First-principles data

At the PBEsol level, Rh Σ5 (001) twist GB (fcc) with Ge (1 solute atom per 0.72 nm²) (remark: only its sign in r2SCAN was checked against measurements) shows an effect of solute on work of separation, per solute atom, Rice-Wang (positive = cohesion-enhancing, negative = embrittling), without solute rearrangement to other surface sites of -0.45 eV.
At the r²SCAN level, Fe on Mg's site in MgO [Fm-3m] (net spin 5 μB at charge +1 and 4 μB at charge 0) (remark: the carrier changes its orbital on the way; such barriers missed their lab check, and real ones can be far lower) shows a non-radiative electron-capture barrier by Marcus theory, starting from charge state +1 of 0.91 eV, a ΔEb for hole capture, q = 0 (classical, from potential energy curves along the configuration coordinate) of 0.47 eV and an activation barrier for capture of a hole at charge 0, Marcus model of 0.42 eV.
According to r²SCAN, a Zn atom (bonded to 3 O and 1 H; to 4 O without the defect; 1.86 Å from the defect) at an O vacancy holding one H (charge +1; as H on metal; the missing O was bonded to 4 Zn; nearest metals Zn at 1.9 Å, Zn at 1.9 Å, Zn at 2.0 Å, Zn at 2.5 Å and Zn at 3.5 Å) in amorphous In-Zn oxide (In:Zn = 1:2) (remark: such values missed their lab check; a learned potential made the glass) has a C_Q(⁶⁷Zn) of -20.8 MHz and a ηQ of 0.79.
According to r²SCAN, Tc on Sn's site in rutile SnO2 [P42/mnm] (in its lowest form at each charge) (remark: not checked against measurements) has a defect relaxation volume for q = 0 of -2.6 Å^3.
At the HSE06 level, a three-N-backbonded Ga dangling bond plus CH3 near the interface between Si3N4 and the polar faces of GaN (0.6 Å from the Si3N4/Ga-face GaN(0001) interface (interface 1), on the GaN side) (remark: one site in one model; the defect moves or rebonds away from this site; the site was built around H, so may be tight; a lower structure may be missing; its depth differs with its charge; not checked against measurements) shows a CH3 binding energy (positive = bound), free-radical reference, Fermi level at the bottom of the GaN conduction band of 0.52 eV.
At the r²SCAN+rVV10 level, wurtzite AlN with Li on 12.5% of the cation sites and P on 12.5% of the cation sites (stress-free, one quasi-random Al36Li6P6N48 cell, uniform polarization reversal through the layered hexagonal structure) shows a VTS per cation of 19.32 Å^3, an axial ratio c/a of the saddle-point configuration of 1.280 and a theoretical energy gap (at the transition state) of 0.88 eV.
At the LDA level, the tetragonal (P42/nmc) phase of HfO2 doped with Y on 6.25% of cation sites, with 1.56% of the O sites vacant for charge compensation (in-plane lattice fixed to the polar phase's (001) plane at +2% biaxial strain, most stable orientation of this phase, one Hf30Y2O63 special quasirandom structure) (remark: the same calculation in r2SCAN+rVV10 missed its lab check; the tetragonal cell is distorted, and is tetragonal only on average) shows a total energy difference with respect to the Pca2_1 ferroelectric film of 24.7 meV per formula unit.
According to DD-PBE0 on HSE06 geometries, a defect pair of a Ge-on-Ga substitution and a Fe-on-Ga substitution in wurtzite GaN [P63mc, No. 186] (charge 0, spin 2, about C1 symmetry, nucleus: Ga with 4 N at 1.92 to 1.96 Å, 3.15 Å from the atom with the most spin, the lower in isotropic coupling's size of 2 such) (remark: the isotropic part lacks core polarization) has a ⁶⁹Ga isotropic hyperfine coupling of 10.6 MHz and a dipolar hyperfine coupling T(⁶⁹Ga) (A∥ = A_iso + 2T) of 0.75 MHz.
According to transition-state theory with Eckart tunneling on CCSD(T)//ωB97X-D3(BJ), the protolytic elimination of HF from SiF2I2 + HI to form SiFI3 in the gas phase (remark: the same calculation in ωB97M-V missed its lab check on rates; its basis overbinds saddles with such heavy atoms, so the barrier is probably too low) has a log10 of the high-pressure-limit rate constant (cm³ molecule⁻¹ s⁻¹) at 100 °C of -39.4, a log10 of the high-pressure-limit rate constant (cm³ molecule⁻¹ s⁻¹) at 200 °C of -34.0, a log10 of the high-pressure-limit rate constant (cm³ molecule⁻¹ s⁻¹) at 300 °C of -30.5 and a log10 of the high-pressure-limit rate constant (cm³ molecule⁻¹ s⁻¹) at 400 °C of -28.0.
According to r²SCAN, the (10-12) twin boundary of WC-structure TaN doped with H on an interstitial site (1 solute atom per 0.69 nm²) (remark: not checked against measurements) has a segregation energy of the most favorable segregation site, with respect to an interstitial site in bulk TaN (negative for binding) of -1.31 eV.
At the r²SCAN level, the V_Hf–C complex in HfN [Fm-3m, No. 225] (1 N neighboring C, with off-lattice displacement of host N) shows a closest C-N contact of 1.36 Å, a distance from C to the nearest ideal N lattice site (vacant) of 0.40 Å and a separation between the carbon atom and the closest vacant hafnium lattice site of 2.7 Å.
According to rev-vdW-DF2, an ordered monolayer of the carboxylic acid C12H24O3 (R-COOH → RCOO* + ½ H2, R = 11-hydroxyundecyl) on clean gold (111) surface (2-molecule cell, 3.92 molecules/nm²) (remark: this kind of calculation missed its lab check; without the herringbone reconstruction) has a monolayer thickness (top atom of the uncoated surface to top atom of the molecules, excluding H) of 12.4 Å.
At the r²SCAN level, an O atom (neighbours Zn at 1.92 Å (which has 4 O), In at 2.12 Å (4 O), In at 2.31 Å (4 O), In at 2.32 Å (6 O); 3.49 Å from the defect) at an O vacancy holding one H (charge 0; as H on metal; the missing O was bonded to 3 In; nearest metals In at 2.3 Å, In at 2.3 Å, In at 3.0 Å, Zn at 3.2 Å and Ga at 3.2 Å) in amorphous InGaZnO4 of low density (4.75 g/cm³) (remark: a learned potential made the glass; this form is never the stable one in HSE06) shows an integrated s spin density within the atom's PAW sphere of 0.012 electrons and a l = 1 projected spin population in the atom's PAW augmentation sphere of 0.083 electrons.
According to PBEsol with a finer k-mesh on r²SCAN+rVV10 geometries, a capacitor at V = 0 (film: wurtzite AlN (0001), both electrodes: TiN (111) with Ti termination) (8 cation planes thick, rock-salt TiN strained to fit the film, abrupt single-domain model, with 1/3 N added for each outermost cation at its top interface, polarized away from the top interface) (remark: the same calculation in HSE06 missed its lab check) has an electron Schottky barrier height with polarization pointing away from the interface of 2.53 eV, a φBn at the interface where P points from the film into the electrode of 2.09 eV, a hole barrier height for polarization directed away from the interface of 1.68 eV and an EF − EV at the interface that the polarisation points towards of 2.12 eV.
At the r²SCAN level, an H-decorated regular Ge-Ge bond near the Ge(001)/nitrided GeO2 interface (1.1 Å deep in Ge, measured from interface 2) (remark: one site in one model; its rebonding leaves an atom further out short of a bond; the passivant doesn't stay bonded at the defect; not checked against measurements) shows a binding energy Eb referenced to an isolated H atom, positive for a bound state, with the defect charge unchanged at +1 of 3.70 eV.
At the r²SCAN+rVV10 level, the reaction N-H* + SiCl4 → N-SiCl3* + HCl (first ligand exchange) on β-Si3N4 (0001) surface with NH2 and NH densities of 6.0 and 6.0 nm⁻², respectively (1.50 nm² surface cell) (remark: this method missed its lab check on barriers; a lower path may exist) shows an energy of the transition state above the separated reactants of -0.14 eV and a reverse barrier (from the adsorbed state) of 0.29 eV.
According to PBEsol on HSE06 geometries, a defect pair of a F-on-O substitution and a F-on-O substitution in cubic Y2O3 (charge +1, spin 1/2, about C1 symmetry, nucleus: Y with 6 O at 2.28 to 2.33 Å, 3.89 Å from the atom with the most spin) (remark: hardly checked against measurements for such a metal; this charge is never the stable one; the orbital term is left out, and may be large; the isotropic part lacks core polarization) has a ⁸⁹Y Fermi contact coupling a_iso of -25.7 MHz and an anisotropic ⁸⁹Y hyperfine parameter b (A∥ = a + 2b) of -1.05 MHz.
According to r²SCAN, an O atom (bonded to 4 Zn; 2.61 Å from the defect) at an O vacancy holding two H (charge +2; as one H on metal and a hydroxyl; the missing O was bonded to 4 Zn; nearest metals Zn at 1.8 Å, Zn at 1.9 Å, Zn at 2.1 Å, Zn at 2.4 Å and Zn at 3.4 Å) in amorphous Ga-Zn oxide (Ga:Zn = 1:2) (remark: not checked against measurements; a learned potential made the glass; without the cell's charged background, about 0.2 eV higher per unit of positive charge; with the core hole its sign may differ) has an initial-state O 1s core-level binding energy shift relative to the O average in the defect-free film of 0.58 eV and an initial-state contribution to the O 1s binding energy shift, referenced to the same atom with no defect present of 0.47 eV.
According to rev-vdW-DF2, Cu(hfac)(vtms) adsorbed on Al-terminated θ-CuAl2(001) precovered with 1.6 hfac per nm² (1.83 nm² cell, hfac: hexafluoroacetylacetonate, vtms: vinyltrimethylsilane, SiC5H12) (remark: this method missed its lab check on clean surfaces; the surface itself rearranges; the layer rearranges into a higher form than its reference, and a lower one may exist) has an adsorption energy E_ads (negative = bound) of -2.50 eV.
According to rev-vdW-DF2, the band of the Si-C stretch of CH2 bonded to C and Si (mixed with the skeletal bend at Si bonded to C, two Cl and O; one mode per cell) at the reacting site before the step O-H* + O-Si(nPr)Cl2* → (O)2Si(nPr)Cl* + HCl (earlier: Si(nPr)Cl3 binds at O-H and loses Cl as HCl) on a-SiO2 surface at a coverage of 4.1 OH/nm² (cell area 1.5 nm²) (remark: one small patch, and a learned potential made the glass) has a mean bond length ⟨r⟩ of the stretching bonds of 1.854 Å.
According to r²SCAN+rVV10, a NiAl(001)/PbZr0.5Ti0.5O3(001)/NiAl(001) capacitor (P4mm film, Ni-terminated electrodes) under short-circuit boundary conditions (16 cation planes thick, ending in (Zr,Ti)O2 below and PbO above, ordered alloy, CsCl-type NiAl strained to fit the film, abrupt single-domain model, polarized toward the top interface, planes counted from the interface that the polarization points away from) (remark: not checked against measurements) has a layer-averaged cation Bader charge (cation layer 13) of 2.46 e, a layer-averaged cation Bader charge (cation layer 14) of 1.40 e, a layer-averaged cation Bader charge (cation layer 15) of 2.46 e and a layer-averaged cation Bader charge (cation layer 16) of 0.92 e.
According to PBEsol, tungsten at a Σ = 17 (410)[001] symmetrical tilt boundary in an fcc copper bicrystal (1 solute atom per 0.79 nm²) (remark: only its sign in r2SCAN was checked against measurements) has a Rice-Wang change in work of separation per solute atom, solute at its most stable site on either fracture surface (negative if embrittling) of 0.29 eV.
At the PBEsol on HSE06 geometries level, a defect pair of a vacant Ga site and a Si-on-As substitution in ZB GaAs (charge -1, spin 1/2, about Cs symmetry, nucleus: Si with 3 Ga at 2.40 Å, part of the defect, 4.15 Å from the atom with the most spin) (remark: this charge is never the stable one; not a gapped ground state in this method) shows a local spin population from Voronoi analysis of 0.010 electrons.
According to harmonic transition-state theory on RPBE//rev-vdW-DF2, MoF2* dissociation to MoF* and F* on Mo/Si-terminated t-MoSi2(110) has a log10 of the forward rate constant in s⁻¹ at 200 °C of 7.1, a log10 of the forward rate constant in s⁻¹ at 300 °C of 8.2, a log10 of the forward rate constant in s⁻¹ at 400 °C of 8.9 and a log10 of the reverse rate coefficient in s⁻¹ per surface site at 300 °C, for unit coverages of the reacting species of 8.4.
According to r²SCAN, a Co-on-Ti substitution in tetragonal TiSrO3 [I4/mcm, No. 140] (μ_tot(q = 0) = 3 μB, μ_tot(q = -1) = 4 μB, q = 0 in a metastable atomic configuration) (remark: a lower electronic state was found; the spin is unsure; depends on the cell's size; may include a distortion of the host itself; such energies were too low in their lab check) has a vertical photoluminescence energy for electron capture at charge 0 of 0.46 eV and a vertical photoionisation energy for hole release from charge state 0 of 1.84 eV.
At the TASK on r²SCAN geometries level, InAlP2 (P-4m2) with C on 1.56% of the P sites (3.4×10²⁰ cm⁻³) (ordered alloy, periodic array of neutral dopants, at the undoped r2SCAN lattice, no spin-orbit coupling) (remark: not checked against measurements) shows a doping-induced valence band edge shift (aligned at the host cores) of 0.037 eV, a spectral weight retained by the valence band edge of 99 %, a C-projected weight of the valence-band edge of 1.7 %, an energy shift of the bottom of the conduction band on doping, with the cores of the host atoms lined up of 0.024 eV, a spectral weight PKm(k) of the conduction band edge state of 99 % and a projection of the CBM state onto C of 1.2 %.
According to rev-vdW-DF2//r²SCAN+rVV10, the etch step (*Ge)2(*GeH)Ge(SH) + HF(g) + H2O(g) → (*Ge)2GeF(SH) + *GeH2 + H2O(g) (HF breaking the Ge-Ge dimer bond, with H2O as the proton's relay) on Ge(100) 2×1 with each dimer SH-capped on one atom and H-capped on the other, the SH-capped atoms all on the same side of the row (initial geometry of the site Ge: Ge–S 2.26 Å, Ge–Ge 2.45, 2.46 and 2.50 Å, 1.28 nm² in-plane cell) (remark: not checked against measurements) has a coadsorption energy of the two molecules before reaction (negative = bound) of -1.03 eV, an energy of reaction between the separated reactants and the separated products of -0.23 eV, a reaction energy from the separated reactants to the adsorbed products, before desorption of -0.56 eV and an energy change on desorption of the gaseous product of 0.32 eV.
At the PW6B95-D3(BJ)//ωB97X-D3(BJ) level, the reactant complex of the gas-phase protolysis SiF(CH3)2(N(CH3)2) + HF → SiF2(CH3)(N(CH3)2) + CH4 (spin singlet) (remark: not checked against measurements) shows a ΔH_298 with respect to the isolated reactants of -38.4 kJ/mol.
According to r²SCAN, an O atom (bonded to 2 Ga and 1 Zn; 3.24 Å from the defect) at an O vacancy (charge 0; the missing O was bonded to 2 Ga and 1 Zn; nearest metals Ga at 1.4 Å, Ga at 1.7 Å, Zn at 2.1 Å, Ga at 3.5 Å and Ga at 3.8 Å) in amorphous ternary oxide containing gallium and zinc in a mole ratio of 2 to 1 (remark: not checked against measurements; a learned potential made the glass; with the core hole its sign may differ) has an initial-state O 1s core-level binding energy shift relative to the O average in the defect-free film of -0.75 eV and an initial-state contribution to the O 1s binding energy shift, referenced to the same atom with no defect present of -0.15 eV.
At the LAK on r²SCAN geometries level, a Ga atom (with a share of the trapped electrons; neighbours O at 1.85, 1.85 and 2.00 Å; nearest metal Ga at 2.43 Å; 1.7 Å from the defect) at an O vacancy (charge 0; the missing O was bonded to 1 In and 2 Ga; nearest metals Ga at 1.1 Å, Ga at 1.7 Å, In at 2.6 Å, In at 3.0 Å and Zn at 3.3 Å) in amorphous In-Ga-Zn oxide (In:Ga:Zn = 2:1:1) (remark: such values missed their lab check; a learned potential made the glass) shows a ⁷¹Ga QCC (C_Q) of 26.7 MHz and a ηQ of 0.24.
At the DD-PBE0 on HSE06 geometries level, a defect pair of a vacant O site and a Si-on-Zr substitution in monoclinic ZrO2 [P21/c, No. 14] (charge +1, spin 1/2, on the O site with 3 Zr at a mean 2.09 Å, about C1 symmetry, nucleus: Zr with 6 O at 2.03 to 2.29 Å, with the most spin) (remark: this charge is never the stable one) shows a local spin population from Voronoi analysis of 0.326 electrons.
According to HSE06 on r²SCAN geometries, Ni on In's site at the In core of the perfect 60° dislocation in InP [F-43m] (Burgers vector 1/2⟨110⟩, line along ⟨110⟩, glide plane (111), core structure: glide set, with a 5/7 ring and a single period, one defect per 16.7 Å of line) (remark: the same calculation in r2SCAN missed its lab check in Si) has a defect–dislocation binding energy at midgap EF, q = 0 at the core and q = -1 in the bulk, positive for attraction of 0.55 eV, a dislocation binding energy of the defect with charge 0, positive if attractive of 1.00 eV and a dislocation binding energy of the defect with charge -1, positive if attractive of 0.43 eV.